Simulation summary

crystal & symmetry & functional & remark & highest zone-center phonon frequency [cm⁻¹] \\
\hline
Pt1 Ru7 & P-6m2 & DFT (PBEsol) & without LO-TO splitting & 273 \\